Within PBE+D3(BJ), trigonal ordered MoSe0.5Te1.5 (P3m1) is found to have a direction-averaged hole mass m_h (harmonic mean) of 1.675 m₀.
calcite-type gallium borate (+1% equibiaxial strain in (10-10)) was studied in r²SCAN (remark: doubtful), where its direction-averaged hole mass m_h (harmonic mean) equals 1.430 m₀.